Computed values

tetragonal Cd₇Se₅Te₂ (space group I4̄m2) by HSE06 => theoretical width of the largest electronic gap close to E_F 1.278 eV, theoretical highest occupied to lowest unoccupied eigenvalue gap 1.278 eV
tetragonal Ca₄BiSb₃Se₈F₄ (space group I4mm) by rev-vdW-DF2 => ΔE_f -1.76 eV atom⁻¹
rhombohedral Mg₂Cd₃SSe₄ (space group R3m), (112̄0) surface plane, 4.2 Å thin film by HSE06 => theoretical bandgap energy 3.29 eV
tetragonal Ca₂Pt₄Zn₃Ga (space group P4̄m2), neutral antisite Ga on the Pt sublattice (Ga_{Pt}) (site 1 of 3), 30-atom host supercell by r²SCAN => N(E) within ~0.4 eV of E_F 0.363 states/eV per atom